calcium magnesium nitride(10-11) slab (P-3m1), outermost layer Mg, subsurface N, from the bulk band edges; r²SCAN; ionization energy 3.20 eV
1T-tin diselenide(10-13) slab, outermost layer Se, subsurface Se, Sn and Se, from the bulk band edges; r2SCAN+rVV10; ionization energy 6.52 eV
In3Ru(001) slab (P42/mnm), outermost layer a half layer of In, subsurface In, from the bulk band edges; r²SCAN; ionization energy 4.06 eV
Ba2P7Cl(010) slab (P21/m), outermost layer a half layer of P, subsurface P, Ba2P3Cl, P, 2 P and P, from the bulk band edges; HSE; ionization energy 5.10 eV
CdSe (P63mc), (10-10) surface, ending in half a plane of Cd2Se2 over CdSe, from the bulk band edges; r2SCAN+rVV10; ionization energy 6.10 eV; vs observed: CdSe (wurtzite, P63mc): ionisation energy 6.62 eV (photothreshold)
CuInSiTe4 (I-4), (001) surface, ending in Si over 2 Te, from the bulk band edges; HSE; ionization energy 5.67 eV
LuRbS2(10-11) slab (R-3m), outermost layer a half layer of Rb, subsurface S, from the bulk band edges; HSE; ionization energy 4.69 eV
B2SeS2(110) slab (I41md), outermost layer BS, subsurface Se, from the bulk band edges; r²SCAN; ionization energy 5.66 eV